Calculated properties

Crystal & Space group & System & Method & Remark & Result \\
\hline
amorphous indium gallium zinc oxide with an atomic ratio of In:Ga:Zn = 1:1:2 & - & Ga atom (bonded to 4 O; 3.16 Å from the defect) at interstitial H (charge +1; as a hydroxyl; nearest metals Ga at 2.4 Å, Zn at 2.6 Å, Zn at 2.8 Å, Ga at 2.8 Å and In at 3.0 Å) & DFT-r2SCAN & such values missed their lab check; a learned potential made the glass & C_Q (e²qQ/h) of ⁷¹Ga -18.2 MHz; quadrupolar asymmetry 0.73 \\
NaCl & Fm-3m, no. 225 & cleavage along the (110) plane, cleaved between atomic layers 1.98 Å apart, each surface terminated by both Na and Cl & DFT-r2SCAN & - & decohesion stress at 0.15 Å opening without atomic relaxation 2.44 GPa; decohesion stress at 0.3 Å opening without atomic relaxation 3.76 GPa; decohesion stress at 0.45 Å opening without atomic relaxation 4.78 GPa; decohesion stress at 0.54 Å opening without atomic relaxation 4.77 GPa; decohesion stress at 0.6 Å opening without atomic relaxation 4.89 GPa; decohesion stress at 0.8 Å opening without atomic relaxation 4.64 GPa \\
a-InGaZnO4 at a low density of 5.24 g/cm³ & - & Ga atom (neighbours O at 1.78, 1.86, 1.88 and 1.93 Å; nearest metal Zn at 2.75 Å), melt-quench model no. 8, without defects & r²SCAN ΔSCF & not checked against measurements; a learned potential made the glass & Ga 2p BE shift vs. mean Ga BE of the defect-free film -0.09 eV \\
intermediate of the gas-phase reaction Hf(CH3O)(MeCp)2(CH3) + Si(NH2)4 → Hf(MeCp)2(CH3)(NH2) + Si(NH2)3(OCH3) & - & singlet, with both the old and the new bonds; second reactant: a molecular model of an amino group; surface modeled: silicon nitride & PW6B95-D3(BJ)//ωB97X-D3(BJ) & not checked against measurements & relative enthalpy at 298 K (vs. separated reactants) -20.2 kJ/mol \\
O + Xe system (two neutral atoms in free space) & - & lowest-energy electronic solution found, head-on encounter, energy as ECM & scalar-relativistic Hartree-Fock & not checked against measurements & r_min at 1000 eV 0.4774 Å; r_min at 3000 eV 0.3097 Å \\
HF-mediated Si–O bond hydrolysis in Si(OH)3–OSi(OH)3 (SiO2 cluster model) in water & - & microsolvated by 3 extra waters, 1 mol/L etchant, associative route & r²SCAN-D4/SMD//B3LYP-D4 & this method missed its lab check; the change with temperature is unreliable & log10(k_Eyring/s⁻¹) per bond at 80 °C with 1 mol/L etchant 0.4 \\
a-InGaZnO (In:Ga:Zn = 3:1:2) with one O atom replaced by N & - & nearest neighbors of the original O atom: Ga (1.88 Å), Zn (1.98 Å), In (2.11 Å), In (2.27 Å) & HISS & a learned potential made the glass; not checked against measurements, and a related check on crystals missed; a single hole may be bound too weakly; one site in one model; may include the glass's own relaxation; a lower form of another sort isn't counted & effective correlation energy U -0.96 eV \\
regular As-As bond near the Al2O3/As-terminated In0.5Ga0.5As(001) interface & - & 1.2 Å into the In0.5Ga0.5As from interface 1, the upper As-terminated (001) face of In0.5Ga0.5As against Al2O3, total charge +1, reaction: among the atoms of As-H-As, a step that breaks As-As and As-H and forms As-As, O-H and Al-O & r²SCAN + transition-state theory with a kT/h prefactor & one path at one site in one model; a more direct path may be much lower; more than one step, with one saddle converged; not checked against measurements & common logarithm of the forward rate coefficient in s⁻¹, with zero-point correction, at 125 °C -15.5; common logarithm of the forward rate coefficient in s⁻¹, with zero-point correction, at 400 °C -3.7 \\